orthorhombic Co3In2Pd3Sn2 in #25 was studied in DFT-PBEsol, where its density of states within about 0.2 eV of the Fermi level equals 0.889 states/eV per atom, its spin polarisation near the Fermi level equals -35.32 % and its largest spin moment on one atom equals 1.176 μB.
Within PW91, tetragonal BaP2Pd2 in #139 (initial space group I4/mmm) is found to have a density of states within about 0.2 eV of the Fermi level of 0.398 states/eV per atom.
tetragonal ordered Ta0.5Nb0.5N in #123 was studied in DFT-PBEsol, where its density of states within about 0.2 eV of the Fermi level equals 0.395 states/eV per atom and its mean Fermi velocity equals 8.761 10⁵ m/s.
orthorhombic GeNiRuSi in #31 was studied in revTPSS (remark: doubtful), where its density of states within about 0.2 eV of the Fermi level equals 0.094 states/eV per atom.
Within DFT-PBEsol, orthorhombic InSbTe3 in #71 (at 6 GPa) (remark: doubtful) is found to have a density of states within about 0.2 eV of the Fermi level of 0.351 states/eV per atom.
Within DFT (LDA), Ag2PdH4 in I4/mmm is found to have a density of states within about 0.2 eV of the Fermi level of 0.060 states/eV per atom.
Within DFT (LDA), Rb2Mg5Sn3 in I4/mmm (remark: doubtful) is found to have a density of states within about 0.2 eV of the Fermi level of 0.208 states/eV per atom.
Within DFT-r2SCAN, MnFeGe2 in P21 (+0.8% uniaxial strain along [100]) is found to have a density of states within about 0.2 eV of the Fermi level of 0.509 states/eV per atom, a spin polarisation near the Fermi level of -5.93 % and a largest spin moment on one atom of 2.727 μB.